Calculated properties

We ran DFT (r2SCAN) on VCo2NiSi2 (010) (P21/m) (5.3-Å-thick slab) and found that its N(E) within ~0.2 eV of EF is 0.911 states/eV per atom.